Simulation summary

According to HISS+SOC, Ba2Ag2SeTeCl2 [P4mm] has a θD from elastic constants of 190.1 K.
At the r2SCAN meta-GGA level, beta-cristobalite-type GeO2 [I-42d] shows a ρ of 3.604 g/cm^3, a mean nearest-neighbor separation of 1.748 Å, an a of 5.059 Å, a unit-cell parameter c of 7.534 Å and a mean interatomic distance between germanium and its 4 nearest neighbouring atoms of 1.748 Å. Experimentally, GeO2 (amorphous) has a density of 3.604 g/cm³.